Computed values

Ca2O3Zn [#71], (010)-oriented surface, 14.0-Å-thick slab
functional: LDA+U
E_vac − E_CBM: 1.85 eV

CaCl2O4, 2D form
functional: optB88-vdW
E_vac − E_CBM: 2.66 eV

GePtTe [#29], (010)-oriented surface, 6.3-Å-thick slab
functional: HSE06 hybrid DFT
E_vac − E_CBM: 4.51 eV

Bi3ScSe6 [#11], (010)-oriented surface, 6.0-Å-thick slab
functional: HSE06 hybrid DFT
E_vac − E_CBM: 4.10 eV

germanium oxide [#33], (010)-oriented surface, 7.2-Å-thick slab
functional: HSEsol
E_vac − E_CBM: 5.11 eV

YFBr2 [Immm], sheet, 1 layer
functional: r2SCAN meta-GGA
E_vac − E_CBM: 3.51 eV

CoGeO3 [C2/c], (001) surface, 9.9 Å film
functional: DFT (PBEsol)
E_vac − E_CBM: 5.33 eV

As4GaIn3 [#156], (11-20)-oriented surface, 4.2-Å-thick slab
functional: r2SCAN meta-GGA
E_vac − E_CBM: 3.54 eV